Calculated properties

Crystal, Symmetry, System, Method, Remark, Result
polar orthorhombic (Pca21) Hf0.5Zr0.5O2 with Se on 1.56% of the anion sites, -, "stress-free, one quasi-random Hf16Zr16O63Se cell, single domain, axis 1 the long one and 3 along the polarization as counted from fluorite", DFT (PBEsol), not checked against measurements, "piezoelectric tensor component d33 -2.2 pm/V; piezoelectric tensor component d31 -2.5 pm/V; piezoelectric tensor component d32 -2.0 pm/V; piezoelectric tensor component d15 -1.7 pm/V; piezoelectric tensor component d24 8.6 pm/V; clamped-film piezoelectric coefficient d33,f along c -3.67 pm/V"
amorphous In-Ga oxide (In:Ga = 1:1), -, "In atom (bonded to 6 O and 1 H; to 6 O without the defect; 2.30 Å from the defect) at interstitial H (charge -1; as H on metal; nearest metals Ga at 1.8 Å, In at 2.1 Å, In at 2.3 Å, In at 3.0 Å and Ga at 3.3 Å)", r2SCAN meta-GGA, "such values missed their lab check, which had only other elements; a learned potential made the glass; usually not the lowest form at this charge", ¹¹⁵In quadrupolar coupling constant C_Q -193 MHz; EFG asymmetry parameter η 0.33
indium gallium zinc oxide, R3m, "substitutional Hf impurity at the Zn site (Hf_Zn), ordered model, charge +2, no free-carrier scattering, 1e20 defects/cm³, 300 K, relaxation-time approximation", r2SCAN + T-matrix and Boltzmann transport, "this method missed its lab check on dopants that give free carriers; the defect's scattering is probably a little low; the real, disordered material conducts heat much less well", phonon mean free path ℓ at which the normalised accumulated κ is 50% 210 nm
one Nb atom on free-standing monolayer InSe with one Se vacancy in the upper face, -, where it lands from above, r2SCAN+rVV10, this method missed its lab check, height relative to the layer mid-plane (negative below) 3.11 Å
amorphous Ga2O3, -, "O atom (neighbours Ga at 1.85 Å (which has 5 O), Ga at 1.92 Å (4 O), Ga at 1.96 Å (4 O); 2.35 Å from the defect) at an O vacancy holding one H (charge -1; as H on metal; the missing O was bonded to 3 Ga; nearest metals Ga at 1.5 Å, Ga at 1.7 Å, Ga at 2.0 Å, Ga at 3.1 Å and Ga at 3.3 Å)", HSE06 on r2SCAN geometries, such values missed their lab check; a learned potential made the glass; metals trap two of the electrons, C_Q(¹⁷O) 5.75 MHz; EFG asymmetry parameter η 0.43
wurtzite aluminum nitride, P6_3mc, "Zr–Si complex (Zr_Al–Si_Al), charge +1, spin 1/2, about C1 symmetry, nucleus: Al with 4 N at 1.87 to 1.92 Å, 2.99 Å from the atom with the most spin", HSE06 hybrid DFT, -, e²qQ/h of ²⁷Al -3.91 MHz; EFG asymmetry parameter η 0.44; Voronoi spin population of the atom 0.013 electrons; net s-electron spin within the atom's projector augmented-wave sphere 0.003 electrons; d-projected spin magnetization within the atom's PAW sphere 0.004 electrons
"V_Si with 2 H atoms added, near the interface of Si2N2O on Si(001)", -, 3.5 Å into the Si from interface 1, r2SCAN meta-GGA, one site in one model; one charge is only metastable; the same calculation in HSE06 missed its lab check, "Et − Ev (-1/-2), Si 1.03 eV"
antiferrodistortive STO, -, "substitutional Hg impurity at the Ti site (Hg_Ti), net spin 1 μB at charge -1 and 0 μB at charge -2", HISS + one-dimensional multiphonon theory with HSE06 coupling, "one charge is never the lowest (negative U); the carrier changes its orbital on the way; depends on the cell's size; may include a distortion of the host itself; from an extrapolated curve; other routes probably dominate; such values missed their lab check badly, and real capture can be far faster", "direct multiphonon-emission cross section for valence-band hole capture at 300 K, q = -2 4.9e-15 cm²"
reaction HfH(cyclo[CCHCHCHCH])(NH)Cl* → HfH(cyclo[CCHCHCHCH])Cl* + NH* on Hf/N-terminated HfN(100), -, -, r2SCAN+rVV10//rev-vdW-DF2, the same calculation in rev-vdW-DF2 missed its lab check, barrier height from the adsorbed reactant to the transition state 1.72 eV
"two MoSSe layers sliding from AbA BcB to AbA CaC stacking, the top one Se-Mo-S and the bottom one S-Mo-Se from below", -, "at -4% biaxial strain, sites lettered from the bottom, anions in capitals", r2SCAN+rVV10, not checked against measurements, "γDW (shear, Frenkel-Kontorova) 0.891 eV/nm; EDW (tensile wall, FK model) 1.426 eV/nm; tensile domain-wall width w from the Frenkel-Kontorova (FK) model 8.28 nm"
gas-phase reaction TaH(CH3)2Cl2 + H2 → TaH2(CH3)Cl2 + CH4, -, -, r2SCAN-D4//ωB97X-D3(BJ), the same calculation in ωB97M-V missed its lab check on activation energies, "enthalpy of activation at 298 K (singlet pathway, from separated reactants) 84.3 kJ/mol"
"ZrO2 in the antipolar Pbca structure, dual-substituted on the cation sublattice with 6.25% Ca and 12.5% Ta", -, "stress-free, one quasi-random Zr26Ta4Ca2O64 cell", r2SCAN+rVV10, not checked against measurements, pseudocubic short-axis length 5.026 Å; intermediate pseudocubic lattice parameter 5.083 Å; largest pseudocubic lattice parameter 5.254 Å
gaseous AsHMe2, -, name: dimethylarsine, binary-encounter-Bethe (BEB) theory on G0W0 levels//ωB97X-D3(BJ), not checked against measurements, Maxwell-averaged electron ionisation rate coefficient ⟨σv⟩ at Te = 2 eV 3.9e-16 m³/s; Maxwell-averaged electron ionisation rate coefficient ⟨σv⟩ at Te = 3 eV 2.9e-15 m³/s; Maxwell-averaged electron ionisation rate coefficient ⟨σv⟩ at Te = 5 eV 1.8e-14 m³/s; Maxwell-averaged electron ionisation rate coefficient ⟨σv⟩ at Te = 10 eV 8.6e-14 m³/s
amorphous GaZnO_x (Ga/Zn = 1/5), -, "O atom (bonded to 2 Ga and 2 Zn at 1.82 to 2.50 Å), defect-free, quenched sample 7", HSE06 on r2SCAN geometries, "such values missed their lab check; a learned potential made the glass; the sign means little, as η is near 1", C_Q(¹⁷O) -3.59 MHz
α-quartz GeO2, P3121, "F on O's site, net spin 1 μB at charge 0 and 0 μB at charge -1, in a metastable form at charge 0", HISS, "one charge is never the lowest (negative U); it has rearranged away from the named sites; one vibration describes it poorly; such barriers missed their lab check, and real ones can be far lower", "ΔEb for electron capture, q = 0 (classical, from potential energy curves along the configuration coordinate) 0.02 eV; Eb (Marcus), electron capture, q = 0 0.00 eV; ΔEb for h⁺ capture (Marcus), initial charge state -1 0.36 eV"
"4H-SiC(0001), with one OH on each top Si atom", -, "gain peak (mostly the antisymmetric C-H stretch of CH3 bonded to N; the 3rd highest in wavenumber of 3 such) in the infrared difference spectrum (after less before, reacting groups only, field normal to the surface, 20 cm-1 line width) of the step O-H* + Hf(NMe2)4 → O-Hf(NMe2)3* + HNMe2, 1.0 nm² cell", r2SCAN+rVV10, an idealized termination; the product may have lower forms, band position (harmonic approximation) 2959 cm^-1